DFT results

PET-MAD-S 1.6 (machine-learned potential) predicts that a substitutional Pb impurity at the Sb site (site 2 of 2) in Ba3Sb2O (Pbam) (substitution level 1/16) has a substitution energy E_sub of 1.36 eV.
r2SCAN meta-GGA gives a substitutional Sn impurity at the In site in InPd2Ti2Sb (Fdd2) (substitution level 1/4) a substitution energy E_sub of -0.06 eV.
r2SCAN meta-GGA predicts that a substitutional Si impurity at the P site in Ga4NPAs2 (Pmm2) (substitution level 1/4) has a substitution energy E_sub of 1.77 eV.
PET-OMat-S (machine-learned potential) gives a substitutional Ge impurity at the As site in ordered ScAs0.25Sb0.75 (Cmmm) (substitution level 1/4) a substitution energy E_sub of 1.41 eV.
SevenNet-l3i5 (machine-learned potential) gives Ru substituting for Fe in Ni3Fe (P63/mmc) (1 in 6) a substitution energy E_sub of 0.77 eV.
DFT (PBEsol) gives In substituting for V in Ti2VO6 (C222) (1 in 4) a substitution energy E_sub of 2.27 eV.
N12 predicts that a substitutional Pb impurity at the Sr site in Sr2SnO4 (strontium orthostannate) (P42/ncm) (substitution level 1/8) has a substitution energy E_sub of 3.66 eV.
OFR2 predicts that a substitutional Ti impurity at the Zr site (next to 4 Mg and 8 Zr) in ordered Mg0.5Zn0.5Zr2 (P4/mmm) (substitution level 1/16) (remark: doubtful: it includes the strain energy of another functional's geometry) has a substitution energy E_sub of 0.25 eV.
r2SCAN meta-GGA predicts that a substitutional Sb impurity at the As site in ScBaAs (P4/nmm) (substitution level 1/8) has a substitution energy E_sub of 0.62 eV.
HSE06 hybrid DFT gives a substitutional Zn impurity at the Pd site in GaPdY2 (P21/m) (substitution level 1/8) a substitution energy E_sub of 1.38 eV.
HSE06+D3(BJ) predicts that Se substituting for S (site 6 of 8) in Hf2ZrTaS8 (Cm) (1 in 16) has a substitution energy E_sub of 0.51 eV.
PET-MAD-S 1.6+D3(BJ) (machine-learned potential) gives a substitutional Mg impurity at the Ca site in Bi2Ca2Se5 (P-3m1) (substitution level 1/8) a substitution energy E_sub of 1.83 eV.
r2SCAN+SOC gives a substitutional Li impurity at the Ga site (8-fold site) in Ga3RhCa (I4mm) (substitution level 1/15) (remark: doubtful: it includes the strain energy of another functional's geometry) a substitution energy E_sub of 0.53 eV.
HSE06 hybrid DFT gives a substitutional P impurity at the Hg site in zincblende mercury selenide (F-43m) (substitution level 1/16) (remark: doubtful: it includes the strain energy of another functional's geometry) a substitution energy E_sub of 2.90 eV.
r2SCAN meta-GGA gives a substitutional Ti impurity at the vanadium site in Ni2VSi3 (P-4m2) (substitution level 1/4) a substitution energy E_sub of -1.06 eV.
DFT (PBEsol) gives Sn substituting for Ga (10-fold site) in ScIr2Ga4 (R-3m) (1 in 16) a substitution energy E_sub of 0.52 eV.
r2SCAN meta-GGA gives a substitutional Ru impurity at the Ti site in rhombohedral barium titanate (R3m) (substitution level 1/9) a substitution energy E_sub of 7.07 eV.
SOGGA gives a substitutional Cl impurity at the S site (5-fold site) in AgLaBaS3 (Cmcm) (substitution level 1/18) (remark: doubtful: it includes the strain energy of another functional's geometry) a substitution energy E_sub of 0.23 eV.
r2SCAN meta-GGA predicts that a substitutional Pd impurity at the Ag site (site 1 of 2) in Al5Ag4 (P-1) (substitution level 1/16) has a substitution energy E_sub of -1.56 eV.
r2SCAN+SOC gives a substitutional N impurity at the C site in Zn2Ru2YC (P4/mmm) (substitution level 1/4) (remark: doubtful: it includes the strain energy of another functional's geometry) a substitution energy E_sub of -0.39 eV.
rVV10 gives a substitutional I impurity at the Se site (next to 3 Hf) in ZrHf2S4Se2 (P3m1) (substitution level 1/8) a substitution energy E_sub of 0.28 eV.
r2SCAN meta-GGA gives As substituting for O (site 2 of 2) in Ag4TeO4S (P213) (1 in 16) a substitution energy E_sub of 3.71 eV.
DFT (PBEsol) gives a substitutional Zn impurity at the Hg site in Mo2Hg2O7 (P2/c) (substitution level 1/8) a substitution energy E_sub of -0.73 eV.
MS-B86bl gives a substitutional Te impurity at the As site (site 1 of 3) in Ga4In2As5Sb (C2) (substitution level 1/10) (remark: doubtful: it includes the strain energy of another functional's geometry) a substitution energy E_sub of 0.49 eV.
HSE06 hybrid DFT predicts that a substitutional Ge impurity at the As site (next to 4 In) in ordered In0.6Ga0.4As0.4Sb0.6 (C2) (substitution level 1/6) has a substitution energy E_sub of 1.32 eV.
r2SCAN+SOC predicts that a substitutional Na impurity at the Zr site (13-fold site) in Sn2CoZr6 (P-62m) (substitution level 1/18) (remark: doubtful: it includes the strain energy of another functional's geometry) has a substitution energy E_sub of 1.86 eV.
optPBE-vdW predicts that a substitutional Mg impurity at the Sn site in SnPd5Ge (P4/mmm) (substitution level 1/4) (remark: doubtful: it includes the strain energy of another functional's geometry) has a substitution energy E_sub of -0.40 eV.
r2SCAN meta-GGA gives a substitutional Ag impurity at the Cu site in stannite MnCu2GeSe4 (substitution level 1/8) (remark: doubtful: it includes the strain energy of another functional's geometry) a substitution energy E_sub of 0.33 eV.
vdW-DF3-opt2 predicts that a substitutional Ga impurity at the B site in Pt3CaB (P-6m2) (substitution level 1/6) (remark: doubtful: it includes the strain energy of another functional's geometry) has a substitution energy E_sub of 0.01 eV.
HSE06 hybrid DFT gives Sb substituting for Se in chalcopyrite AgAlSe2 (I-42d) (1 in 16) a substitution energy E_sub of 2.37 eV.
HSE06 hybrid DFT predicts that a substitutional S impurity at the O site (site 3 of 3) in double perovskite InSr2SbO6 (substitution level 1/24) (remark: doubtful: it includes the strain energy of another functional's geometry) has a substitution energy E_sub of 3.56 eV.
DFT (PBEsol) predicts that a substitutional Bi impurity at the Pb site (site 2 of 2) in CdPb4Te5 (C2/m) (substitution level 1/12) has a substitution energy E_sub of 0.72 eV.